DFT results

trigonal In4Pd5 in P-3m1
functional: the RPA on formation and cohesion (on PBEsol's orbitals)
remark: from fcc In
formation energy in the random phase approximation: -0.55 eV per atom

TaNi4P2 in P42/mnm
functional: DFT-PBE
calculated band gap: 0.00 eV